First-principles data

- AlAs₂Ga₂P (I-4m2, #119), -1.2% biaxial strain parallel to (100): DFT-PBEsol (remark: without LO-TO splitting) highest phonon wavenumber at q = 0 (without LO–TO splitting) 393 1/cm